Relaxed structures from a DFT study of the aqueous equilibrium [Ru(C2H4NO2)2(H2O)2]⁺ ⇌ [Ru(C2H4NO2)2(OH)(H2O)] + H⁺; ligand, in any protonation state: glycinate

They can include metastable forms and fragments. Learned potentials proposed many of the starting structures.

A dissolved species (4 C, 11 H, 2 N, 6 O and 1 Ru atoms, doublet), relaxed in B3LYP-D4 in a continuum of water:
24
pbc="F F F"
Ru 0.097 -0.014 0.517
N -0.871 -1.877 0.738
C -0.636 -2.661 -0.494
C 0.607 -2.191 -1.241
O 1.059 -1.006 -0.943
O 1.119 -2.895 -2.114
H -0.46 -2.359 1.543
H -1.875 -1.813 0.924
H -0.555 -3.738 -0.29
H -1.485 -2.512 -1.18
N 1.082 1.805 0.057
C 0.55 2.312 -1.23
C -0.851 1.781 -1.531
O -1.225 0.717 -0.894
O -1.55 2.341 -2.384
H 2.097 1.694 -0.009
H 0.926 2.502 0.791
H 0.541 3.41 -1.264
H 1.197 1.956 -2.047
O -1.056 1.022 1.969
O 1.331 -0.676 1.899
H -0.631 1.766 2.428
H -1.433 0.461 2.667
H 2.023 -0.024 2.088

A dissolved species (4 C, 13 H, 2 N, 7 O and 1 Ru atoms, doublet), relaxed in B3LYP-D4 in a continuum of water:
27
pbc="F F F"
Ru 0.09 0.855 0.337
N -1.456 1.029 -1.047
C -0.923 0.736 -2.402
C 0.407 -0.002 -2.349
O 1.025 -0.014 -1.201
O 0.878 -0.523 -3.36
H -1.857 1.97 -1.032
H -2.228 0.391 -0.835
H -1.64 0.154 -2.998
H -0.738 1.683 -2.931
N -0.628 -1.058 1.026
C -0.159 -2.298 0.375
C 1.327 -2.605 0.593
O 1.97 -1.946 1.468
O 1.8 -3.543 -0.088
H -0.416 -1.118 2.027
H -1.651 -1.045 0.972
H -0.72 -3.161 0.771
H -0.362 -2.243 -0.701
O 1.742 0.62 1.682
O 0.639 2.665 -0.204
O -0.963 1.601 2.011
H 2.552 1.044 1.355
H 1.915 -0.376 1.669
H 1.415 2.95 0.304
H -0.399 1.939 2.728
H -1.619 2.295 1.829

A dissolved species (4 C, 11 H, 2 N, 6 O and 1 Ru atoms, doublet), relaxed in B3LYP-D4 in a continuum of water:
24
pbc="F F F"
Ru -0.023 0.267 -0.193
N -1.367 -0.589 -1.58
C -2.7 -0.671 -0.94
C -2.61 -0.634 0.581
O -1.493 -0.205 1.094
O -3.576 -0.959 1.274
H -1.048 -1.525 -1.843
H -1.434 -0.056 -2.451
H -3.249 -1.571 -1.25
H -3.297 0.204 -1.238
N 1.246 0.927 1.37
C 2.309 -0.084 1.574
C 1.89 -1.471 1.086
O 0.885 -1.53 0.272
O 2.533 -2.465 1.443
H 1.667 1.846 1.207
H 0.689 1.022 2.224
H 3.191 0.202 0.981
H 2.619 -0.145 2.626
O 1.561 0.613 -1.565
O -0.85 1.992 -0.658
H 2.188 1.323 -1.343
H 1.278 0.787 -2.478
H -0.41 2.721 -0.195

A dissolved species (4 C, 11 H, 2 N, 6 O and 1 Ru atoms, doublet), relaxed in B3LYP-D4 in a continuum of water:
24
pbc="F F F"
Ru -0.069 0.38 -0.186
N -1.954 -0.52 -0.547
C -2.253 -1.446 0.57
C -1.502 -1.078 1.849
O -0.461 -0.318 1.72
O -1.871 -1.543 2.933
H -1.978 -1.03 -1.434
H -2.691 0.187 -0.615
H -3.331 -1.498 0.78
H -1.917 -2.457 0.294
N 1.876 1.055 0.289
C 2.846 0.086 -0.269
C 2.216 -1.278 -0.526
O 0.915 -1.33 -0.567
O 2.924 -2.267 -0.727
H 1.988 1.114 1.305
H 2.072 1.99 -0.074
H 3.199 0.453 -1.244
H 3.725 -0.036 0.38
O -1.063 2.168 0.383
O 0.268 1.096 -1.989
H -1.916 2.362 -0.043
H -0.531 2.976 0.289
H -0.49 0.935 -2.571

A dissolved species with 12 outer waters (4 C, 35 H, 2 N, 18 O and 1 Ru atoms, doublet), relaxed in B3LYP-D4 in a continuum of water:
60
pbc="F F F"
Ru -0.218 -1.278 0.012
N -1.767 -0.932 -1.388
C -2.93 -1.732 -0.956
C -2.953 -1.908 0.557
O -1.805 -1.783 1.162
O -3.991 -2.196 1.155
H -1.531 -1.158 -2.362
H -2.039 0.058 -1.386
H -2.851 -2.743 -1.386
H -3.882 -1.298 -1.29
N 1.165 -1.8 1.53
C 1.265 -3.274 1.6
C 0.786 -3.963 0.325
O 0.034 -3.263 -0.474
O 1.076 -5.142 0.108
H 2.084 -1.387 1.353
H 0.847 -1.435 2.433
H 2.29 -3.604 1.821
H 0.617 -3.641 2.41
O 1.405 -0.865 -1.217
O -0.393 0.63 0.521
H 2.161 -0.411 -0.741
H 1.201 -0.308 -2.015
H 0.23 0.834 1.25
O 0.12 -3.717 -3.177
H 0.09 -3.609 -2.197
H 1.041 -3.944 -3.374
O 1.29 1.411 2.669
H 1.6 2.134 2.085
H 0.496 1.733 3.142
O 0.782 0.764 -3.254
H 0.499 1.495 -2.643
H 1.538 1.108 -3.753
O -2.524 1.914 1.335
H -2.292 2.847 1.206
H -1.723 1.402 0.999
O 3.923 5.056 0.195
H 3.474 5.908 0.319
H 4.321 5.119 -0.688
O 2.26 2.867 0.498
H 2.822 3.663 0.356
H 1.54 2.906 -0.171
O 0.122 2.462 -1.272
H -0.628 3.073 -1.324
H -0.144 1.754 -0.604
O 3.294 0.354 0.175
H 2.995 1.294 0.285
H 4.158 0.406 -0.259
O -3.552 1.578 -1.278
H -3.289 1.721 -0.341
H -3.284 2.39 -1.732
O -1.271 1.624 3.818
H -1.689 2.093 4.555
H -1.848 1.782 3.034
O -0.804 -1.343 -4.272
H -0.218 -0.612 -3.988
H -0.393 -2.165 -3.917
O -0.999 -1.202 3.782
H -1.407 -1.434 2.922
H -1.102 -0.229 3.846
